Calculated properties

Q: What does optB88-vdW//r2SCAN+rVV10 give for the reaction O-H* + Ru(EtCp)2 → O-Ru(EtCp)* + EtCpH (Ru(EtCp)2 = bis(ethylcyclopentadienyl)ruthenium) at a full inhibitor layer of HCOOH (bound by HCOOH + OH* → CHO2* + H2O; 1.4 per nm²), less one molecule per cell, on methylated amorphous SiO2 as a model for SiOCH, with 2.8 Si–CH3 nm⁻² and 1.4 OH nm⁻² (1.45 nm² cell) (remark: not checked against measurements; one patch of a glass that a learned potential made; the slab may have a lower form)?
A: The ETS − E(separated reactants) is 1.45 eV, the surface reaction barrier starting from the adsorbed state is 2.33 eV, the inhibitor-induced shift in transition-state energy (inhibited minus uninhibited surface, each at its best site) is 0.64 eV, the reaction energy with the products still adsorbed, referenced to the separated reactants is 0.67 eV and the overall reaction energy, separated reactants to separated products is 2.13 eV.

Task: estimate the rev-vdW-DF2//r2SCAN+rVV10 result for the reaction O-H* + MoCl5 → O-MoCl4* + HCl on β-Si3N4(0001) with surface group densities of 6.0 nm⁻² (OH) and 6.0 nm⁻² (NH) (1.50 nm² cell) (remark: r2SCAN+rVV10 missed its lab check on barriers; a higher saddle may lie on the way; the slab has a lower form).
Answer: ETS − E(separated reactants) 0.22 eV